First-principles data

## monoclinic Y3Na3Se5S [Cm], at p = 2 GPa
DFT (PBEsol) results
volume per atom: 23.4 Å³ per atom

## trigonal YScN2 [P3m1]
DFT (PBEsol) results
volume per atom: 15.1 Å³ per atom

## monoclinic Ti2SnPb3O9 [Cm], +0.5% [010] uniaxial strain
DFT-LDA results
remark: doubtful: the cell may not be fully relaxed
volume per atom: 12.4 Å³ per atom

## orthorhombic TiZr2HfO8 [Pmm2], at p = 3 GPa
CHGNet 0.3.0 (machine-learned potential) results
volume per atom: 10.6 Å³ per atom

## CuPt-type GaInAs2
MACE-MPA-0 (machine-learned potential) results
volume per atom: 26.8 Å³ per atom

## tetragonal Sn2GeSiO8 [I-4]
DFT (r2SCAN) results
volume per atom: 10.1 Å³ per atom

## rhombohedral CoLiOSe [R3m], at p = 3 GPa
PBE+U results
volume per atom: 12.3 Å³ per atom

## CPb3 [P-4m2], +2% biaxial strain in the (001) plane
DFT (PBE) results
volume per atom: 29.6 Å³ per atom